First-principles data

According to PBE0-D3(BJ), gaseous [BCl2(OMe)]2 has a r_min(B–Cl), centre to ligand of 1.793 Å, a maximum B-Cl distance between the central atom and its ligands of 1.806 Å, a B-O bond length (central atom to ligand) of 1.520 Å, an IAO net atomic charge on the central boron atom of 0.34 e, a QTAIM atomic charge q(B) at the central atom of 2.20 e and a separation of the two central atoms of 2.198 Å.
At the PBE0-D3(BJ) level, gaseous BCl2(OMe) shows a r_min(B–Cl), centre to ligand of 1.751 Å, a maximum B-Cl distance between the central atom and its ligands of 1.762 Å, a B-O bond length (central atom to ligand) of 1.332 Å, an IAO net atomic charge on the central boron atom of 0.35 e and a QTAIM atomic charge q(B) at the central atom of 2.18 e.
According to ωB97X-D3(BJ), gaseous BCl3(thf)⁺ (doublet, cation of: trichloro(tetrahydrofuran)boron) has a shortest central atom–ligand distance d(B–Cl) of 1.749 Å, a largest B–Cl separation between centre and ligand of 1.904 Å, a boron–oxygen distance of 1.471 Å, a θ_min(Cl–B–Cl) of 84 deg, a widest Cl–B–Cl angle of 117 deg and a minimum Cl-B-O angle of 111 deg.
At the ωB97X-D3(BJ) level, gaseous BCl3(py) (name: trichloro(pyridine)boron) shows a shortest central atom–ligand distance d(B–Cl) of 1.827 Å, a largest B–Cl separation between centre and ligand of 1.835 Å, a boron–nitrogen distance of 1.625 Å, an angle subtended at B by two Cl atoms of 112 deg, a minimum Cl-B-N angle of 106 deg and a widest Cl–B–N angle of 110 deg.
At the ωB97X-D3(BJ) level, gaseous BCl2(dmae) (name: dichloro(2-dimethylaminoethoxy)borane) shows a shortest central atom–ligand distance d(B–Cl) of 1.823 Å, a largest B–Cl separation between centre and ligand of 1.868 Å, a boron–oxygen distance of 1.415 Å, a boron–nitrogen distance of 1.664 Å, an angle subtended at B by two Cl atoms of 111 deg and a minimum Cl-B-N angle of 107 deg.
According to ωB97X-D3(BJ), gaseous BCl3(NHMe2)⁻ (doublet, in loosely held pieces, anion of: trichloro(dimethylamine)boron) (remark: the ion is at best metastable) has a minimum internuclear distance r_min(B–Cl) of 1.845 Å and a boron–nitrogen distance of 3.345 Å.
According to ωB97X-D3(BJ), gaseous BCl2(OSiMe3)⁻ (doublet, anion of: dichloro(trimethylsiloxy)borane) (remark: the ion is at best metastable) has a shortest central atom–ligand distance d(B–Cl) of 1.898 Å, a largest B–Cl separation between centre and ligand of 1.913 Å, a boron–oxygen distance of 1.408 Å, an angle subtended at B by two Cl atoms of 109 deg and a Cl-B-O bond angle of 112 deg.
At the ωB97X-D3(BJ) level, gaseous BCl3(SMe2)⁺ (doublet, in loosely held pieces, cation of: trichloro(dimethyl sulfide)boron) shows a minimum internuclear distance r_min(B–Cl) of 1.708 Å and a boron–sulfur distance of 3.721 Å.
At the ωB97X-D3(BJ) level, gaseous BCl2(dmp)⁺ (doublet, cation of: dichloro(3-dimethylaminopropyl)borane) shows a shortest central atom–ligand distance d(B–Cl) of 1.745 Å, a largest B–Cl separation between centre and ligand of 1.756 Å, a distance from central B to ligand C of 2.127 Å, a boron–nitrogen distance of 1.581 Å, a minimum C-B-Cl angle of 100 deg and a widest C–B–Cl angle of 105 deg.
According to ωB97X-D3(BJ), gaseous BCl2(NEt2)⁻ (doublet, anion of: dichloro(diethylamino)borane) (remark: the ion is at best metastable) has a shortest central atom–ligand distance d(B–Cl) of 1.879 Å, a largest B–Cl separation between centre and ligand of 1.901 Å, a boron–nitrogen distance of 1.477 Å, an angle subtended at B by two Cl atoms of 110 deg, a minimum Cl-B-N angle of 112 deg and a widest Cl–B–N angle of 113 deg.
At the ωB97X-D3(BJ) level, gaseous BCl2(Me-amd)⁻ (doublet, anion of: dichloro(N,N'-dimethylacetamidinato)borane) shows a shortest central atom–ligand distance d(B–Cl) of 1.882 Å, a largest B–Cl separation between centre and ligand of 1.912 Å, a distance from central B to ligand N of 1.523 Å, an angle subtended at B by two Cl atoms of 107 deg, a minimum Cl-B-N angle of 114 deg and a widest Cl–B–N angle of 117 deg.